Crystal & Space group & System & Method & Remark & Result \\
\hline
Pb2HfTiO6 & I4/m & +1.6% biaxial strain in the (001) plane, other dimensions held & PBEsol & doubtful & strain energy E$_s$ 7.295 meV/atom \\
Ba$_3$SrO$_4$ & No. 221 & sheared by +1.5% between the [110] and [001] axes & RPBE & - & strain energy E$_s$ 0.625 meV/atom; shear stress τ 0.617 GPa \\
TaTiC$_2$ & No. 166 & +2.4% [1$\bar{1}$00] uniaxial strain & PET-OMAD-S (machine-learned potential) & - & strain energy E$_s$ 6.710 meV/atom; uniaxial tensile stress (negative in compression) 8.765 GPa \\
Fe$_3$PdN & No. 221 & -2.4% equibiaxial strain in (001) & MACE-MPA-0 (machine-learned potential) & - & strain energy E$_s$ 10.98 meV/atom; mean biaxial stress (tension positive) -6.761 GPa \\
B1 ZnO & - & +2% equibiaxial strain in (111) & rigid-ion Morse (force field) & - & strain energy E$_s$ 8.526 meV/atom; mean biaxial stress (tension positive) 7.286 GPa \\
CrO$_3$ & No. 40 & -0.75% [001] uniaxial strain & PBE+D3(BJ) & - & strain energy E$_s$ 0.139 meV/atom; uniaxial tensile stress (negative in compression) -0.155 GPa \\
Ge$_3$N$_4$ & No. 220 & -0.75% equibiaxial strain in (111) & PET-OMAD-S (machine-learned potential) & - & strain energy E$_s$ 1.672 meV/atom; mean biaxial stress (tension positive) -3.202 GPa \\
CdZnTe$_2$ & No. 160 & -2% equibiaxial strain in (0001) & bond-order (force field) & - & strain energy E$_s$ 4.957 meV/atom; mean biaxial stress (tension positive) -1.393 GPa \\
zinc-blende InSb & No. 216 & +2% equibiaxial strain in (001) & PET-OMat-S (machine-learned potential) & - & strain energy E$_s$ 3.394 meV/atom; mean biaxial stress (tension positive) 0.800 GPa \\
BaCaTi$_2$O$_6$ & No. 38 & -1.5% equibiaxial strain in (001) & r2SCAN & - & strain energy E$_s$ 7.037 meV/atom; mean biaxial stress (tension positive) -5.926 GPa \\
WMo$_2$Si$_6$ & No. 21 & -2.4% [001] uniaxial strain & PBEsol & - & strain energy E$_s$ 9.710 meV/atom; uniaxial tensile stress (negative in compression) -9.829 GPa \\
wurtzite CdO & No. 186 & -1% equibiaxial strain in (11$\bar{2}$0) & PBE & - & strain energy E$_s$ 0.795 meV/atom; mean biaxial stress (tension positive) -0.749 GPa \\
Ti$_2$C & No. 227 & +1% equibiaxial strain in (001) & GFN1-xTB (tight binding) & - & strain energy E$_s$ 2.629 meV/atom; mean biaxial stress (tension positive) 2.782 GPa \\
CdHgZn$_2$S$_4$ & No. 8 & -3.6% equibiaxial strain in (010) & PET-OMat-S+D3(BJ) (machine-learned potential) & - & strain energy E$_s$ 16.85 meV/atom; mean biaxial stress (tension positive) -3.042 GPa \\
CrMoCN & No. 156 & +2% equibiaxial strain in (0001) & r2SCAN & doubtful: it includes the strain energy of another functional's geometry & strain energy E$_s$ -6.754 meV/atom \\
IrCoNi$_2$Si$_4$ & No. 6 & +3% equibiaxial strain in (001) & MACE-MPA-0 (machine-learned potential) & - & strain energy E$_s$ 17.70 meV/atom; mean biaxial stress (tension positive) 7.114 GPa \\